{"compound": "TiO2-II", "space_group": "Pbcn", "system": "+2.4% biaxial strain in the (010) plane", "method": "DFT (PBEsol)", "energy relative to the unstrained cell [meV/atom]": 12.79, "mean in-plane stress, positive in tension [GPa]": 8.626}
{"compound": "Zr2Ni", "space_group": "I4/mcm", "system": "at 6 GPa", "method": "optB88-vdW", "density of states within about 0.2 eV of the Fermi level [states/eV per atom]": 1.003}
{"compound": "Mg5S2Se2Te", "space_group": "#107", "method": "PET-MAD-S 1.6 (machine-learned potential)", "elastic constant C44 [GPa]": 39.67, "Poisson's ratio (Hill average)": 0.225, "longitudinal speed of sound in a polycrystal [km/s]": 5.317, "transverse speed of sound in a polycrystal [km/s]": 3.168, "elastic Debye temperature [K]": 379.5}
{"compound": "SnMg2GeN4", "space_group": "#7", "system": "(001) in-plane biaxial strain of -1%", "method": "DFT (PBEsol)", "hole mass (harmonic mean over directions) [m_e]": 0.492, "energy relative to the unstrained cell [meV/atom]": 1.967, "mean in-plane stress, positive in tension [GPa]": -2.320}